First-principles data

Ge$_{4}$SSe$_{2}$Te (R3m) was studied in GGA-PBEsol (remark: doubtful: it relaxed to a cell whose proportions differ from the given one's by over 8%), where its volume equals 22.2 Å³ per atom.
GePb$_{3}$SiC$_{4}$Sn (P1) was studied in PET-OMAD-S (machine-learned potential), where its volume equals 17.8 Å³ per atom.
Within r2SCAN+rVV10, MoTaNbC3 (P4mm) is found to have a volume of 11.0 Å³ per atom.
Within PBEsol+SOC, MgScHf (P3m1) is found to have a volume of 22.4 Å³ per atom.